{"compound": "SiF3–AsH2 cluster model of As-doped silicon with its Si–As bond cleaved by OH⁻ in aqueous solution", "system": "microsolvated by 3 extra waters, 1 mol/L etchant, associative route", "method": "ωB97M-V/SMD//B3LYP-D4", "remark": "this method missed its lab check; the change with temperature is unreliable", "ΔG‡ at 80 °C (maximum rise in G from the reactants or any prior minimum) [kJ mol⁻¹]": 50.3, "decadic logarithm of the Eyring–Polanyi rate per bond in s⁻¹ at 80 °C with etchant at 1 mol dm⁻³": 5.4}
{"compound": "the aqueous oxidation of the Al-As bond of AlCl2(H2O)-AsH2 (a cluster model of AlAs) by H2O2", "system": "3 further explicit waters, etchant at 1 mol/L, multistep oxidation", "method": "ωB97M-V/SMD//B3LYP-D4", "remark": "this method missed its lab check; probably too high, as this functional overestimates saddles with a long O-O bond; includes the metal's uptake of water; the metal may hold too few waters", "Gibbs energy of the fourth transition state relative to the separated reactants (As-O forms, Al-As breaks and O-O breaks, 25 °C) [kJ/mol]": 32.9}
{"compound": "HfSiO4", "space_group": "I41/amd", "system": "interstitial Ar", "method": "r2SCAN with HSE06 band edges", "remark": "the carriers may be the host's own; a lower state may be missing", "lowest stable defect charge state [e]": -2}
{"compound": "diamond cubic Si", "space_group": "Fd-3m", "system": "Au on Si's site next to interstitial O, net spin 0 μB at charge +1 and 1 μB at charge 0", "method": "HSE06 + one-dimensional multiphonon theory", "remark": "such values missed their lab check badly, and real capture can be far faster", "hole trapping cross-section at 300 K, direct multiphonon mechanism, trap charge 0 before capture [cm²]": 1.7e-15, "hole trapping cross-section at 150 K, direct multiphonon mechanism, trap charge 0 before capture [cm²]": 5e-16, "hole trapping cross-section at 450 K, direct multiphonon mechanism, trap charge 0 before capture [cm²]": 3.2e-15, "Cp (300 K, direct multiphonon capture, defect charge q = 0 before capture) [cm³/s]": 2.6e-08, "activation energy of the hole capture cross section near 300 K for charge state 0 [eV]": 0.05}
{"compound": "TiN(111) with a full NH adlayer extending the nitrogen sublattice", "system": "F atom (bonded to Ti of the surface; one of 2 alike) of reacted XeF2 (split into Xe (with no bond to the surface) and 2 × F (on Ti)), coverage 1.08 × 10¹⁴ cm⁻²", "method": "r2SCAN on r2SCAN+rVV10 geometries", "remark": "an idealized termination; other products may be lower", "Bader atomic charge q(F) in the electronic ground state [e]": -0.70, "Bader atomic charge q(F) in the core-hole final state, hole charge counted [e]": 0.00, "increase in the adsorbate's Bader electron population with the core hole (an overestimate of the charge transfer)": 0.32, "range of initial-state F 1s core-level shifts among like atoms (max − min) [eV]": 0.09}
{"compound": "the reaction CHC* → C2* + H* on Al-terminated D023-ZrAl3(110)", "method": "r2SCAN+rVV10//rev-vdW-DF2", "remark": "not checked against measurements", "reaction energy with each species adsorbed separately [eV]": 0.37}
{"compound": "hydrogen interstitial (H_i) in amorphous Sn-Zn oxide with Sn:Zn = 1:2", "system": "Fermi energy at EC, chemical potential set by ½H2", "method": "HSE06 (relaxed in HSE06)", "remark": "a learned potential made the glass; not checked against measurements", "site-to-site standard deviation of the formation energy in charge state +1 [eV]": 0.21}
{"compound": "amorphous indium zinc oxide with an atomic In:Zn ratio of 2:1", "system": "O atom (bonded to 4 In; 2.98 Å from the defect) at interstitial H (charge +1; as a hydroxyl; nearest metals In at 2.5 Å, In at 2.6 Å, Zn at 2.7 Å, In at 2.8 Å and Zn at 2.9 Å)", "method": "DFT (r2SCAN)", "remark": "such values missed their lab check; a learned potential made the glass", "¹⁷O quadrupolar coupling constant C_Q [MHz]": 3.82, "electric-field-gradient (EFG) asymmetry η": 0.19}
{"compound": "an O vacancy near the interface of amorphous SiO2 on amorphous InGaZnO4 (model 2)", "system": "1.7 Å into the amorphous SiO2 from interface 1", "method": "TASK", "remark": "one site in one model; a metastable level in HSE06; a nearby site is lower; a lower state of another sort isn't counted; includes a wider rearrangement of the stack; the same calculation in HSE06 missed its lab check", "+2/+1 CTL referenced to the VBM of amorphous InGaZnO4 [eV]": 2.13}
{"compound": "a regular Si-Si bond with added NH near the interface of SiO2 on relaxed Si0.25Ge0.75(001)", "system": "0.7 Å into the Si0.25Ge0.75 from interface 2", "method": "hybrid DFT (HSE06)", "remark": "one site in one model; a lower structure may be missing; not checked against measurements", "free-radical NH binding energy (positive for binding), total charge 0 unchanged [eV]": 4.71, "Eb (positive = bound) vs. free NH radical, EF = E_VBM of Si0.25Ge0.75 [eV]": 4.71, "Eb (>0 bound, free NH radical reference) at midgap EF of Si0.25Ge0.75 [eV]": 4.71, "binding energy (positive if bound) relative to a free NH radical, Fermi level at the CBM of Si0.25Ge0.75 [eV]": 4.71}
{"compound": "tetragonal IrO2", "space_group": "P4_2/mnm", "system": "I trapped at a vacancy of Ir, I adjacent to 6 O", "method": "r2SCAN+rVV10 on rescaled r2SCAN geometries", "remark": "not checked against measurements; the small cell strains the interstitial, raising its energy", "vacancy trapping energy of interstitial iodine neglecting zero-point energy (positive when trapping is favorable) [eV]": 8.68, "trapping energy of interstitial iodine at the vacancy (positive if trapping is favourable, including r2SCAN zero-point energy) [eV]": 8.69}
{"compound": "rutile SnO2", "space_group": "P4_2/mnm", "system": "Co replacing Sn, charge -1, spin 2, about D2h symmetry, nucleus: O with 2 Sn at 2.03 to 2.04 Å and 1 Co at 2.04 Å, 2.04 Å from the atom with the most spin, mean of 4 alike", "method": "hybrid DFT (HSE06)", "¹⁷O hyperfine coupling (Axx + Ayy + Azz)/3 [MHz]": -15.6, "¹⁷O dipolar hyperfine coupling T (A∥ = a_iso + 2T) [MHz]": -3.17, "CQ(¹⁷O) [MHz]": 5.72, "EFG asymmetry (Vxx − Vyy)/Vzz": 0.44, "integrated spin magnetization in the atom's Voronoi volume [electrons]": 0.107, "s-projected spin magnetization within the atom's PAW sphere [electrons]": 0.008}
{"compound": "(111) surface of germanium with one F atop every top-layer Ge atom", "system": "etch step F(g) → F (on the site's own Ge), with none of the surface's bonds parted (the first reaction of F• near the Ge-Ge back bond of (*Ge)2GeF2; once the site has reacted with 1 F2), A = 1.25 nm² per surface cell", "method": "r2SCAN+rVV10", "remark": "this method missed its lab check on barriers; an adsorbed atom starts beneath the surface; another bond may react more easily; no saddle was found; semilocal DFT tends to lower or remove radicals' barriers", "ΔE‡ relative to the initial state [eV]": 0.00}
{"compound": "fluorinated anatase TiO2(101), with 5.2 terminal F and 5.2 bridging F per nm²", "system": "O atom (bonded to C, and to Ti of the surface) of intact adsorbed acetic acid, coverage 0.86 per nm²", "method": "r2SCAN ΔSCF on r2SCAN+rVV10 geometries", "remark": "its lab check passed, but had no case like this", "O 1s core ionization energy (relative to the vacuum level of the surface with no adsorbate, calibrated using one experimental peak) [eV]": 539.06, "ΔBE(O 1s) vs. the substrate peak [eV]": 1.72, "O 1s CLS in the initial-state approximation, relative to the substrate peak [eV]": 0.08, "final-state relaxation term in BE(O 1s) − BE(substrate O 1s) [eV]": 1.64}
{"compound": "non-crystalline In–Ga–Zn oxide with [In]:[Ga]:[Zn] = 3:1:1", "system": "O atom (neighbours Ga at 1.82 Å (which has 4 O), In at 2.08 Å (6 O), In at 2.13 Å (5 O)), defect-free, melt-quenched sample 6", "method": "r2SCAN ΔSCF", "remark": "not checked against measurements; a learned potential made the glass", "O 1s core-level shift (CLS) from the mean O binding energy in the pristine film [eV]": -0.04}
{"compound": "solid Ba(C11H14F6NO3)2 (C11H14F6NO3 has SMILES CCOCCOCCN=C(C=C([O-])C(F)(F)F)C(F)(F)F)", "system": "P21 molecular crystal, primitive cell of 4 formula units", "method": "rev-vdW-DF2", "average Ba–O bond length [Å]": 2.772, "average Ba–N bond length [Å]": 2.955, "shortest intermolecular C···H distance [Å]": 2.54, "shortest intermolecular F···H distance [Å]": 2.25, "closest intermolecular F···F contact [Å]": 2.63, "shortest intermolecular Ba···C distance [Å]": 4.06}
{"compound": "amorphous indium zinc oxide with an atomic In:Zn ratio of 1:3", "system": "O atom (bonded to 4 Zn; 3.96 Å from the defect) at an O vacancy (charge 0; the missing O was bonded to 4 Zn; nearest metals Zn at 1.2 Å, Zn at 1.5 Å, Zn at 2.6 Å, Zn at 3.0 Å and Zn at 3.0 Å)", "method": "DFT (r2SCAN)", "remark": "such values missed their lab check; a learned potential made the glass; it may ionize in a larger cell; includes a lasting rearrangement of the glass", "¹⁷O quadrupolar coupling constant C_Q [MHz]": -1.64, "electric-field-gradient (EFG) asymmetry η": 0.57}
{"compound": "one helium atom introduced into the amorphous Ru50Ta50 structure", "system": "most favorable site in a single supercell, 1.98, 2.13 and 2.56 Å from nearby Ta atoms, zero-point energy not included", "method": "RPBE on rescaled r2SCAN geometries", "remark": "not checked against measurements; a learned potential made the glass", "solution energy of helium at the most stable site per atom, w.r.t. He gas [eV]": 2.54}
{"compound": "fluorinated monoclinic HfO2(-111) surface (18.3 F/nm²)", "system": "surface F atom (bonded to 2 Hf; 1.4 Å below the adsorbate-free surface's top heavy atom) beside intact adsorbed Sn(NMe2)4, coverage 0.76 × 10¹⁴ cm⁻²", "method": "r2SCAN+rVV10", "remark": "the surface is metastable, as it has a lower form; a bond of the surface opens", "shortest F–Hf bond [Å]": 2.04, "distance from F to its farthest bonded Hf neighbor [Å]": 2.15}
{"compound": "reaction Sc(Me-amd)Cp2* → ScCp2* + Me-amd* on Al/Sc-terminated Al3Sc(111) precovered with 2.0 (Cp) per nm²", "system": "2.03 nm² cell, Me-amd: N,N'-dimethylacetamidinate", "method": "harmonic transition-state theory on optB88-vdW//rev-vdW-DF2", "remark": "the same calculation in rev-vdW-DF2 missed its lab check on clean surfaces' barriers; the barrier may be too high, as the path starts above the reactants' lowest state; the layer rearranges into a higher form than its reference, and a lower one may exist; DFT didn't follow the whole path; may be too fast, as any rise to the separated fragments isn't counted", "log10 of the forward rate coefficient in s⁻¹ at 200 °C": -17.8, "log10 of the forward rate coefficient in s⁻¹ at 300 °C": -12.9, "log10 of the forward rate coefficient in s⁻¹ at 400 °C": -9.5, "base-10 logarithm of the reaction probability per incident gas molecule at 300 °C, if not blocked by the layer": -20.7}
{"compound": "Rh(Me-amd)(CO)2 adsorbed on Rh(111) precovered with 1.9 Me-amd per nm²", "system": "1.57 nm² cell, Me-amd: N,N'-dimethylacetamidinate", "method": "rev-vdW-DF2", "remark": "this method missed its lab check on clean surfaces", "adsorption energy E_ads (negative = bound) [eV]": -3.35}
{"compound": "α-As2Te3", "system": "Pt interstitial defect", "method": "r2SCAN+rVV10 with HSE06 band edges", "remark": "a lower state may be missing; this method missed its lab check on levels", "zero-phonon transition energy for electron capture by the q = +2 defect [eV]": 0.43}
{"compound": "bare Cu(111)", "system": "C atom (bonded to 3 H and C; C-C 1.52 Å; one of 2 alike) of intact adsorbed Ti(OiPr)4, coverage 0.67 per nm²", "method": "r2SCAN on r2SCAN+rVV10 geometries", "remark": "the hole is probably overscreened in this small cell; a charge-transfer final state, so the main line may lie higher", "Bader atomic charge q(C) in the core-hole final state, hole charge counted [e]": -1.18, "increase in the adsorbate's Bader electron population with the core hole (an overestimate of the charge transfer)": 0.69}
{"compound": "4H-SiC:Se (P63mc, 1.56% of Si sites, [Se] = 7.6×10²⁰ cm⁻³)", "system": "neutral dopant in a periodic supercell, quasi-cubic site with 4 C neighbors, undoped r2SCAN lattice parameters, 3m site symmetry, without SOC", "method": "HSE06 on r2SCAN geometries", "remark": "not checked against measurements; another form is close in energy, and other methods may prefer it", "folding-corrected conduction band slope dE/dk relative to the undoped band's, at the energy one electron per dopant would fill up to": 0.85, "unfolded conduction band (CB) weight at the Fermi level for an electron density equal to the dopant density [%]": 81, "relative Se weight in conduction-band states at the one-electron-per-dopant filling level [%]": 13, "fraction of the conduction band on the replaced host atom prior to doping, at the filling level for one electron per dopant [%]": 1.0}
{"compound": "Pd diffusion along the Ir(111)/Ti-terminated TiN(111) coincidence interface", "system": "16:13 coincidence cell, rotation angle 13.9°, TiN strained by 0.8% and 0.8%", "method": "DFT (r2SCAN)", "remark": "this method missed its lab check; an idealized interface; metastable, as the host can rebuild around the defect", "diffusion barrier of the Pd_IrV_Ir pair along [-101] [eV]": 2.50, "diffusion barrier of the Pd_IrV_Ir pair along [1-21] [eV]": 2.50}
{"compound": "wurtzite ZnO", "space_group": "P63mc", "system": "Sb on Zn's site, net spin 0 μB at charge +3 and 1 μB at charge +2, in a metastable form at charge +3", "method": "DD-r2SCAN + one-dimensional multiphonon theory with HSE06 coupling", "remark": "one charge is never the lowest (negative U); from an extrapolated curve; near or past the s-wave limit, so it only shows fast capture; such values missed their lab check badly, and real capture can be far faster", "electron trapping cross-section at 300 K, direct multiphonon mechanism, trap charge +3 before capture [cm²]": 1.2e-13}
{"compound": "cubic Sc2O3", "space_group": "Ia-3", "system": "vacancy on the Sc sublattice adjacent to a H interstitial defect, charge 0, C1 symmetry, atom: the defect's H, with 1 O as neighbours", "method": "DFT (r2SCAN)", "maximum eigenvalue of the atom's 3×3 on-site Hessian block (all other atoms frozen) [eV/Å²]": 41.6, "second-largest eigenvalue of the single-atom Hessian (all other atoms frozen) [eV/Å²]": 2.79, "smallest eigenvalue of the on-site force-constant matrix with all other atoms held fixed [eV/Å²]": 1.65, "decrease in harmonic zero-point energy on replacing hydrogen with deuterium [meV]": 86}
{"compound": "EtSH adsorbed on fluorinated bixbyite In2O3(111), with 10.1 F per nm²", "system": "coverage 0.56 per nm², intact", "method": "ωB97M-V//r2SCAN+rVV10", "remark": "not checked against measurements; one of several forms of this termination", "adsorption energy (negative if bound) [eV]": -1.30}
{"compound": "TaN", "space_group": "P-6m2", "system": "Cr migration by the interstitial mechanism", "method": "DFT (r2SCAN)", "remark": "not checked against measurements", "in-plane migration barrier, (001) plane [eV]": 3.48, "upper bound on the migration barrier for three-dimensional diffusion [eV]": 3.66, "formation energy of the highest transition state for Cr migration, referenced to bulk Cr [eV]": 12.50}
{"compound": "rhombohedral Bi3SbTe6", "space_group": "R-3m", "system": "As interstitial defect, chemically ordered alloy", "method": "r2SCAN+rVV10 with HSE06 band edges", "remark": "a lower state may be missing; a further charge may be stable; this method missed its lab check", "highest stable charge q [e]": 3, "lowest stable defect charge state [e]": -1}
{"compound": "4H-SiC", "system": "vanadium replacing Si adjacent to a vacancy on the Si sublattice, Si(h) and Si(k) sites, total magnetization 2 μ_B (q = -1) and 1 μ_B (q = -2)", "method": "HISS", "remark": "the spin is unsure; a lower electronic state was found; such values missed their lab check", "reorganisation energy λ for q = -1, starting at the q = -2 equilibrium geometry [eV]": 0.43, "Huang–Rhys factor in charge state -1, starting from the geometry of charge state -2": 9.4, "effective mode energy in charge state -1, one-dimensional -1/-2 configuration coordinate [meV]": 39, "reorganisation energy λ for q = -2, starting at the q = -1 equilibrium geometry [eV]": 0.49, "Huang–Rhys factor in charge state -2, starting from the geometry of charge state -1": 9.6, "effective mode energy in charge state -2, one-dimensional -1/-2 configuration coordinate [meV]": 46}
{"compound": "non-crystalline In–Ga–Zn oxide with [In]:[Ga]:[Zn] = 2:1:3", "system": "O atom (bonded to 2 Ga and 1 Zn; 3.63 Å from the defect) at an O vacancy (charge +2; the missing O was bonded to 1 Ga and 3 Zn; nearest metals Zn at 2.2 Å, Ga at 2.2 Å, Zn at 2.2 Å, Zn at 2.6 Å and Ga at 3.2 Å)", "method": "HSE06 on r2SCAN geometries", "remark": "such values missed their lab check; a learned potential made the glass; includes a lasting rearrangement of the glass", "¹⁷O quadrupolar coupling constant C_Q [MHz]": 5.00}